{"compound": "ZrTi2N3", "space_group": "P2/m", "method": "PET-OMAD-S (machine-learned potential)", "remark": "without LO-TO splitting", "top optical phonon [cm-1]": 624}
{"compound": "vanadium nitride VN", "space_group": "P6_3mc", "system": "at 8 GPa", "method": "CHGNet 0.3.0 (machine-learned potential)", "remark": "doubtful: it relaxed to a cell whose proportions differ from the given one's by over 8%; without LO-TO splitting", "top optical phonon [cm-1]": 576}
{"compound": "Ga7P4As3", "space_group": "R3", "system": "+1% biaxial strain in the (0001) plane", "method": "PBEsol", "remark": "without LO-TO splitting", "top optical phonon [cm-1]": 363}
{"compound": "Hf3Ta2 intermetallic", "space_group": "P3m1", "method": "PET-OMAD-S (machine-learned potential)", "remark": "without LO-TO splitting", "top optical phonon [cm-1]": 156}
{"compound": "ZrSnSe4", "space_group": "P2/m", "method": "PBE+D3(BJ)", "remark": "without LO-TO splitting", "top optical phonon [cm-1]": 244}
{"compound": "GeSe2", "system": "two-dimensional structure", "method": "PET-MAD-S 1.6 (machine-learned potential)", "remark": "without LO-TO splitting", "top optical phonon [cm-1]": 302}
{"compound": "InSe", "system": "sheet", "method": "PBEsol", "remark": "without LO-TO splitting", "top optical phonon [cm-1]": 226}
{"compound": "CuAl2 intermetallic", "space_group": "I4/mmm", "method": "PBE", "remark": "without LO-TO splitting", "top optical phonon [cm-1]": 270}
{"compound": "L10 FeNi", "method": "EAM (force field)", "remark": "without LO-TO splitting", "top optical phonon [cm-1]": 297}
{"compound": "yttrium scandium indium nitride Y2ScInN4", "space_group": "Cm", "method": "r²SCAN", "remark": "without LO-TO splitting", "top optical phonon [cm-1]": 600}
{"compound": "In3GaSe3S", "space_group": "P3m1", "system": "+1.5% biaxial strain in the (0001) plane", "method": "r²SCAN+rVV10", "remark": "without LO-TO splitting", "top optical phonon [cm-1]": 274}
{"compound": "InGaS2", "space_group": "I222", "method": "PET-OMAD-S (machine-learned potential)", "remark": "without LO-TO splitting", "top optical phonon [cm-1]": 351}
{"compound": "indium gallium aluminum antimonide In2Ga3AlSb6", "space_group": "P3m1", "method": "PBEsol", "remark": "without LO-TO splitting", "top optical phonon [cm-1]": 308}
{"compound": "romarchite (SnO)", "system": "-2.25% biaxial strain in the (001) plane", "method": "PBE+D3(BJ)", "remark": "without LO-TO splitting", "top optical phonon [cm-1]": 488}
{"compound": "barium lead titanium oxide BaPbTi2O6", "space_group": "P4mm", "method": "PBEsol", "remark": "without LO-TO splitting", "top optical phonon [cm-1]": 748}
{"compound": "TiTaCoAl5 intermetallic", "space_group": "P4/mmm", "method": "EAM (force field)", "remark": "without LO-TO splitting", "top optical phonon [cm-1]": 302}
{"compound": "cadmium zinc telluride CdZnTe2", "space_group": "R3m", "system": "at 0.5 GPa", "method": "bond-order (force field)", "remark": "without LO-TO splitting", "top optical phonon [cm-1]": 228}
{"compound": "HfZrTi2Si8", "space_group": "Amm2", "method": "PET-OMat-S (machine-learned potential)", "remark": "without LO-TO splitting", "top optical phonon [cm-1]": 434}
{"compound": "zirconium sulfide ZrS2", "system": "two-dimensional structure, +1.5% uniaxial strain along a shortest lattice vector, other dimensions held", "method": "LDA", "remark": "without LO-TO splitting", "top optical phonon [cm-1]": 340}
{"compound": "Cd2SSe", "space_group": "P3m1", "system": "at 1.5 GPa", "method": "SevenNet-l3i5 (machine-learned potential)", "remark": "without LO-TO splitting", "top optical phonon [cm-1]": 252}
{"compound": "In2Al2PBi3", "space_group": "Pmm2", "method": "MACE-MPA-0+D3(BJ) (machine-learned potential)", "remark": "without LO-TO splitting", "top optical phonon [cm-1]": 375}
{"compound": "CuAlTe2", "space_group": "I-42d", "system": "-2.4% uniaxial strain along [110]", "method": "SevenNet-l3i5 (machine-learned potential)", "remark": "without LO-TO splitting", "top optical phonon [cm-1]": 316}
{"compound": "Mg3CdZn4O8", "space_group": "Pm", "method": "MACE-MPA-0+D3(BJ) (machine-learned potential)", "remark": "without LO-TO splitting", "top optical phonon [cm-1]": 589}
{"compound": "lead germanide PbGe", "space_group": "F-43m", "system": "on the lattice of SnGe", "method": "PBEsol", "remark": "without LO-TO splitting", "top optical phonon [cm-1]": 209}